When rhombohedral Cs2Pd3PtSe6 (R-3m, No. 166) (start: r²SCAN, carriers: electrons) is calculated with G₀W₀@r2SCAN, the me* (G0W0, lightest direction) is 0.56 m_e, the me* (G0W0, heaviest direction) is 1.84 m_e, the assured DOS mass md* for electrons from G₀W₀ is 2.21 m_e, the electron complexity factor (G0W0) is 5.3 and the assured electron Fermi-surface complexity factor Nv*K* at the G₀W₀ level is 5.3.